Simulation summary

* hexagonal Pb3MnO4 (P63/m, hexagonal): r²SCAN+U+rVV10 ΔHf -1.42 eV atom⁻¹
* ScB (Pnma): DFT-r2SCAN mass density 3.43 g/cm^3, ΔE vs. competing phases 105 meV/atom, cohesive energy 5.68 eV atom⁻¹, D(EF) 0.35 per eV per atom